When C4H8I4Sn in P-421c, No. 114 (ε_biax = +1.5% in the (110) plane, all other strains zero) is calculated with DD-r2SCANH, the calculated Eg is 5.68 eV. We ran HSE06+D3 on In4TeSeS2 in P1, No. 1 and found that its calculated Eg is 1.47 eV. When C6H6N4O2 in P-1 (-2% biaxial strain in the (100) plane) is calculated with r2SCAN+D3(BJ), the calculated Eg is 2.72 eV. We ran GW (G0W0@PBEsol) on AgCuAs2O4 in P1, No. 1 and found that its calculated Eg is 3.20 eV. When TaHf2SSe5 in Cm is calculated with LDA, the calculated Eg is 0.00 eV. When OsKRbO2F4 in Cm, No. 8 (at 4 GPa) is calculated with r2SCAN, the calculated Eg is 1.69 eV. When discandium trisulfide (Sc2S3) in Fddd, No. 70 (ε_[001] = -0.8%, uniaxial) is calculated with LAK, the calculated Eg is 1.63 eV. In experiments on unstrained Sc2S3 (Fddd), the band gap is 2.8 eV. When IrLu3O6 in R-3, No. 148 is calculated with LAK, the calculated Eg is 2.71 eV. When Li3BiTe4 in I4/mmm is calculated with MS2, the calculated Eg is 0.00 eV. When AlTaSi in P21/m, No. 11 (under biaxial strain of -0.75% in the (010) plane) is calculated with PBEsol, the calculated Eg is 0.00 eV. When C4H5N3O5 in P-1, No. 2 is calculated with HSE06+D3(BJ), the calculated Eg is 3.85 eV. When NbTaZr2Ge2 in Immm, No. 71 (ε_biax = +2.4% in the (001) plane, all other strains zero) is calculated with PBEsol, the calculated Eg is 0.00 eV.